DFT results

According to r2SCAN+rVV10, CsNaZnTe2 in C2/c has a power loss per hot electron to polar optical phonons of 0.719 eV/ps, an eff. mass of a hot conduction-band electron of 0.244 m_0, an energy relaxation rate of a hot hole from polar optical phonon (POP) scattering of 1.845 eV/ps, a hot-hole effective mass m$_{h}$* of 1.332 m_0 and an inverse effective dielectric constant (1/ε$_{∞}$ − 1/ε_0) for carrier cooling of 0.1034.